DFT-HSE06 run on HfMoSn (I4/mmm) finished: lowest zone-center optical phonon frequency (negative if imaginary) = 74.61 cm^-1
PET-OMat-S (machine-learned potential) run on ordered Hf0.5Zr0.5Mn2 (F-43m), +0.5% [110] uniaxial strain finished: lowest zone-center optical phonon frequency (negative if imaginary) = 132.9 cm^-1
HSE06+D3 run on HgB2C8N8 (P-3m1) finished: lowest zone-center optical phonon frequency (negative if imaginary) = 40.87 cm^-1
DFT-HSE06 run on YScGa2N4 (P4/mmm), at the lattice parameters of YScIn2N4 finished: lowest zone-center optical phonon frequency (negative if imaginary) = -266.6 cm^-1
MACE-MPA-0 (machine-learned potential) run on BeZn4S2Se3 (R3m) finished: lowest zone-center optical phonon frequency (negative if imaginary) = 40.51 cm^-1
DFT-PBEsol run on LaZrTaO6 (P-31c) finished: lowest zone-center optical phonon frequency (negative if imaginary) = 70.06 cm^-1, average electronic part of the relative permittivity = 4.582, static refractive index n(0) averaged over directions = 2.140, optical anisotropy Δn (ne − no) = -0.194
CAM-B3LYP run on CsRb2AsF6 (R3), at the lattice parameters of CsRb2SbF6 finished: lowest zone-center optical phonon frequency (negative if imaginary) = 53.74 cm^-1
PET-OMat-S (machine-learned potential) run on Al2SiTe (I-42d), sheared by +2.25% between the [001] and [100] axes finished: lowest zone-center optical phonon frequency (negative if imaginary) = 73.21 cm^-1
DFT-PBEsol run on CoCuTi2 (Imm2), at the lattice parameters of CoCuAl2 finished: lowest zone-center optical phonon frequency (negative if imaginary) = 166.6 cm^-1
DFT-PBEsol run on Cu2Co2PtNi (P4/mmm), (001) biaxial strain, ε = +0.5% finished: lowest zone-center optical phonon frequency (negative if imaginary) = 89.62 cm^-1
PET-OMat-S (machine-learned potential) run on MgPtPd2 (P4/mmm), +2% biaxial strain in the (001) plane, other dimensions held finished: lowest zone-center optical phonon frequency (negative if imaginary) = 107.0 cm^-1
PET-OMat-S (machine-learned potential) run on Mg2NBr (R3m) finished: lowest zone-center optical phonon frequency (negative if imaginary) = 50.45 cm^-1
DFT-PBEsol run on TiPd2 (I4/mmm), +2% [100] uniaxial strain finished: lowest zone-center optical phonon frequency (negative if imaginary) = 139.3 cm^-1
rVV10 run on SrOBr (C2/m), at the lattice parameters of CaOBr finished: lowest zone-center optical phonon frequency (negative if imaginary) = 60.79 cm^-1
DFT-HSE06 run on LiCd2GaS4 (I-42m), (001) in-plane biaxial strain of +3%, no out-of-plane cell relaxation finished: lowest zone-center optical phonon frequency (negative if imaginary) = 67.69 cm^-1
DFT-r2SCAN run on Sc2Mg (Cmcm) finished: lowest zone-center optical phonon frequency (negative if imaginary) = 78.24 cm^-1
DFT-HSE06 run on Na2ScO6Cl (R-3) finished: lowest zone-center optical phonon frequency (negative if imaginary) = 67.86 cm^-1
DFT-PBEsol run on VPd (Pmma) finished: lowest zone-center optical phonon frequency (negative if imaginary) = 83.62 cm^-1
r²SCAN+rVV10 run on tungsten oxytetrachloride (I4), (001) biaxial strain, ε = -0.5% finished: lowest zone-center optical phonon frequency (negative if imaginary) = 88.11 cm^-1
DFT-PBEsol run on Sr2CdPbS4 (P2/m) finished: lowest zone-center optical phonon frequency (negative if imaginary) = 46.36 cm^-1, average electronic part of the relative permittivity = 6.991, static refractive index n(0) averaged over directions = 2.644
DFT-PBEsol run on Ag2ZnGa (I-4m2) finished: lowest zone-center optical phonon frequency (negative if imaginary) = 96.88 cm^-1, phonon-limited basal-plane resistivity at 300 K = 10.62 μΩ-cm, e-ph resistivity at 300 K (I ∥ c) = 23.17 μΩ-cm, electron-phonon interaction constant lambda = 0.576, electron mean free path at 300 K = 9.077 nm
DFT-PBEsol run on CsO2F2 (C2/m), on the lattice of RbO2F2 finished: lowest zone-center optical phonon frequency (negative if imaginary) = -78.71 cm^-1
DFT-r2SCAN run on ordered Rb0.5K1.5S (P-4m2), at the lattice parameters of CsK3S2 finished: lowest zone-center optical phonon frequency (negative if imaginary) = 59.46 cm^-1
SevenNet-0 (machine-learned potential) run on Cd3Se2Te (P3m1) finished: lowest zone-center optical phonon frequency (negative if imaginary) = 18.12 cm^-1
PBEsol+U+SOC run on zinc silicate (Fd-3m) finished: lowest zone-center optical phonon frequency (negative if imaginary) = 96.35 cm^-1
DFT-r2SCAN run on CsKYInCl6 (R3) finished: lowest zone-center optical phonon frequency (negative if imaginary) = 34.01 cm^-1, average electronic part of the relative permittivity = 2.880, static refractive index n(0) averaged over directions = 1.697, optical anisotropy Δn (ne − no) = -0.028
DFT-PBEsol run on tetragonal YC2 (I4/mmm) finished: lowest zone-center optical phonon frequency (negative if imaginary) = 339.4 cm^-1
PET-OMat-S (machine-learned potential) run on ordered Mg1.5Hg0.5PbS3 (P3m1), at the lattice parameters of Mg3Cd2HgS6 finished: lowest zone-center optical phonon frequency (negative if imaginary) = -30.46 cm^-1
DFT-PBEsol run on MgCd2SeTe2 (Cm) finished: lowest zone-center optical phonon frequency (negative if imaginary) = 37.49 cm^-1
DFT (LDA) run on L12 NiAu3 (Pm-3m) finished: lowest zone-center optical phonon frequency (negative if imaginary) = 94.14 cm^-1
DFT-r2SCAN run on CoPtCu (Imm2) finished: lowest zone-center optical phonon frequency (negative if imaginary) = -135.0 cm^-1
r²SCAN+D3(BJ) run on zinc metatitanate (P-1) finished: lowest zone-center optical phonon frequency (negative if imaginary) = 94.48 cm^-1, average electronic part of the relative permittivity = 3.776, static refractive index n(0) averaged over directions = 1.943